[r²SCAN] BiGaIn14 (P4/mmm): average Bader charge of In = 0.03 e, average Bader charge of Ga = -0.13 e, average Bader charge of Bi = -0.25 e
[r2SCAN+rVV10] C14H18BrF2NO3 (P21): N 2p electron count per atom (filled states) = 3.9, occupied N 2p band center relative to the valence band maximum = -4.62 eV, Br 4p electron count per atom (filled states) = 5.0, occupied Br 4p band center relative to the valence band maximum = -2.10 eV, F 2p electron count per atom (filled states) = 5.2, occupied F 2p band center relative to the valence band maximum = -5.94 eV
[r²SCAN] CuIr2Rh6 (C2/m): cell volume per atom = 13.6 Å3/atom
[r²SCAN] GaRh2MgSc4 (R-3m): theoretical bandgap = 0.00 eV